Simulation summary

With DFT (r2SCAN), we obtain for Mn$_{5}$Si$_{2}$ in Ibam a largest atom-resolved magnetic moment of 3.43 μB, a magnetization of 0.11 T, an unsigned degree of spin polarisation at E$_{F}$ of 39 % and a lowest energy among non-FM spin configurations, referenced to FM of -119 meV per magnetic atom.